DFT results

step with initial state cyclo[C(CH3)(O)CHCHCHCH]* and final state CH3C(O)CHCHCHCH* on Rh (111) by optB88-vdW//rev-vdW-DF2 (remark: not checked against measurements) -> ΔE_rxn (species adsorbed separately) -0.37 eV
Si-terminated MnP-type NiSi(001) with 15.6 O atoms per nm², deposited at random and annealed, mean of 2 samples, cut with its top layer 0.59 Å above the next (Ni) layer, 103 Å² surface cell by LAK + Boltzmann transport (remark: the same calculation in r2SCAN missed its lab check on pure metals; the bare face reconstructs in this cell) -> diffusivity of surface scattering, 1 - p (0 if perfectly specular) 0.543, Δρ·d per surface, thick-film limit, averaged over current directions 9.74 μΩ cm nm, thickness-normalised excess resistivity Δρ·d for one surface of a thick film, current in the [010] direction 15.00 μΩ cm nm, thickness-normalised excess resistivity Δρ·d for one surface of a thick film, current in the [100] direction 4.56 μΩ cm nm
tetragonal Al2Cu (space group I4/mcm), interstitial O (O_i) diffusion, direction of maximum diffusivity [001], in O2 at 1 bar, extrapolated from infinite dilution, compound phases not considered by PBEsol + harmonic transition-state theory on rescaled r2SCAN geometries and vibrations (remark: not checked against measurements; beyond the dilute limit, so only a formal value) -> log₁₀[Φ/(atoms m⁻¹ s⁻¹)] at 100 °C 52.2, log₁₀[Φ/(atoms m⁻¹ s⁻¹)] at 400 °C 36.9, log₁₀[Φ/(atoms m⁻¹ s⁻¹)] at 800 °C 29.8
aqueous oxidation of the Si-Si bond of Si(OH)3-SiH2BH3⁻ (a cluster model of boron-doped silicon) by H2O2, microsolvated by 3 additional waters, etchant at 1 mol L⁻¹, alternative to the lowest-energy path found, oxidation in a single step by LC-ωPBE-D3(BJ)/SMD//B3LYP-D4 (remark: this method missed its lab check) -> maximum Gibbs energy rise from the reactants or any minimum to a later transition state at 25 °C 153.1 kJ/mol